Computed values

## H2O(ads) on Co(0001)
optB88-vdW//rev-vdW-DF2 results
remark: the same calculation in rev-vdW-DF2 missed its lab check
adsorption energy (negative if bound): -0.45 eV

## o-HfO2:Ce (Pca2₁, 6.25% of cations) with the dopants filling successive neighbouring cation planes stacked along [010], stress-free, Hf30Ce2O64 cell, single domain, axis 1 the long one and 3 along the polarization as counted from fluorite
r²SCAN+rVV10 results
remark: not checked against measurements
elastic constant C11: 396 GPa
elastic constant C22: 407 GPa
elastic constant C33: 392 GPa
elastic constant C23: 134 GPa
elastic constant C13: 119 GPa
elastic constant C12: 157 GPa

## amorphous Al2O3 with 7.2 OH per nm², intact adsorbed MeCHO, coverage 0.90 per nm²
r²SCAN on r²SCAN+rVV10 geometries results
remark: one small patch, and a learned potential made the glass; the surface is metastable, as it has a lower form; at best metastable, as a reacted form is lower
shift of the vacuum level by the adsorbate (relative to the adsorbate-free surface): -0.80 eV

## aqueous oxidation of the Si-Si bond of SiH3-SiH3 (a cluster model of silicon) by H2O2 with HCl, 3 further explicit waters, etchant at 1 mol/L, its parts already together, one-step oxidation
ωB97M-V/C-PCM//B3LYP-D4 results
remark: this method missed its lab check; the change with temperature is unreliable
log10 of the Eyring rate per bond in s⁻¹ (80 °C, 1 mol/L of preassociated etchant): -9.3

## amorphous SiO2, reaction Si-O + HCl → Si-Cl + H-O of one molecule with one Si-O bond, at one 1.63 Å bond picked for a low transition state, with the attacked Si bonded to 4 O, and the leaving O to 2 Si at an angle of 122° to the bond
rev-vdW-DF2 on r²SCAN+rVV10 geometries results
remark: barely checked against measurements; a learned potential made the glass; probably about 0.2 eV too low, to judge by coupled cluster on molecules; the highest of 2 saddles
transition-state energy (relative to the free gas and the empty glass): 0.71 eV
activation barrier (from the molecule's lowest state beside the bond): 1.16 eV

## CCHO(a) → CCO(a) + H(a) on the Ru(10-15) facet
rev-vdW-DF2 results
remark: this method missed its lab check
activation barrier from the adsorbed reactant: 0.79 eV

## Ru(cyclo[CH2CHCHCHCHCH]) adsorbed on Al-terminated RuAl(100)
rev-vdW-DF2 results
shortest bond from adsorbate Ru to surface Al: 2.50 Å
shortest bond from adsorbate Ru to surface Ru: 2.96 Å
longest Ru-C bond length within the adsorbate: 2.31 Å
longest C-C bond length within the adsorbate: 1.52 Å

## Ta(NMe2)5 adsorbed on amorphous HfO2 with 6.7 OH per nm², coverage 0.84 per nm², intact
ωB97M-V//r²SCAN+rVV10 results
remark: not checked against measurements; one small patch, and a learned potential made the glass; a bond of the surface opens
adsorption energy (negative if bound): -1.84 eV

## ZrCp(NMe2)3 adsorbed on Si(111), with one H on each top Si atom, coverage 0.87 per nm², intact
r²SCAN+rVV10 results
shortest nonbonded distance from adsorbate H to surface H: 2.25 Å
largest change in Zr-C bond length on adsorption: 0.043 Å
largest change in C-H bond length on adsorption: 0.012 Å
largest change in C-N bond length on adsorption: -0.011 Å

## an isolated pair of neutral Al and Sr atoms, lowest electronic state found, relative to the separate atoms
scalar-relativistic Hartree-Fock results
remark: not checked against measurements
interaction energy (0.5 Å apart): 1037.0 eV
interaction energy (0.6 Å apart): 586.9 eV
interaction energy (0.7 Å apart): 352.7 eV
interaction energy (0.8 Å apart): 228.6 eV
interaction energy (0.9 Å apart): 157.2 eV
interaction energy (1 Å apart): 111.2 eV

## vitreous HfSiO4, reaction Hf-O + H2O → Hf-OH + H-O of one molecule with one Hf-O bond, at one 2.07 Å bond picked as typical, with the attacked Hf bonded to 6 O, and the leaving O to 3 Hf at angles of 98° and 138° to the bond, in the product
r²SCAN+rVV10 results
remark: a learned potential made the glass; other bonds change too; the attacked bond doesn't fully break
distance from the attacked Hf to the leaving O: 2.26 Å
distance from the attacked Hf to the molecule's O: 2.16 Å
distance from the molecule's O to the transferred H: 2.80 Å
distance from the leaving O to the transferred H: 0.98 Å

## initially clean AlN(10-10) with 6.5 adsorbed HCl molecules per nm², removal of one surface atom as NH3(g), 0.93 nm² cell
HSE06//r²SCAN+rVV10 results
remark: not checked against measurements; an upper bound
removal energy (at the easiest site found, with any ligands taken from the surface): 4.56 eV

## BCl3 adsorbed on the clean Mo(110) surface, coverage 0.89 per nm², intact
r²SCAN+rVV10 results
remark: this method missed its lab check; at best metastable, as a reacted form is lower in r2SCAN+rVV10
adsorption energy (negative if bound): -2.37 eV

## 3-monolayer-thick MoSe2 film stacked AbA/BcB/AbA, sites lettered from the bottom, anions in capitals
rev-vdW-DF2 results
remark: not checked against measurements
valence band maximum relative to the vacuum above: -5.233 eV
conduction band minimum relative to the vacuum above: -4.219 eV

## clean (111) facet of Cu2O, ordered monolayer of the carboxylic acid C3H6O2 (R-COOH → RCOO* + H*, R = ethyl, H* on a surface anion), 4.84 molecules per nm², 3 per cell
rev-vdW-DF2 results
remark: not checked against measurements; a non-stoichiometric surface may be more stable; not every molecule is bonded to the surface; protons moved, so the layer isn't quite the equation's product; includes a rearrangement of the surface
reaction energy per molecule (from the uncoated surface and the gas, negative if favourable): -1.41 eV
reaction energy per area (from the uncoated surface and the gas, negative if favourable): -6.8 eV/nm²

## perovskite-phase CaZrO3, (001) film at 0% biaxial strain, space group Pnma, pseudocubic axes a ≤ b, single domain at 0 K and fixed strain
r²SCAN+rVV10 with PBEsol's Born charges and ε∞ results
remark: not checked against measurements
permittivity between fields of ±1 MV/cm (normal to the film): 29.3
polarization induced by 1 MV/cm (normal to the film): 2.50 μC/cm²
energy density stored at 1 MV/cm (normal to the film): 1.25 J/cm³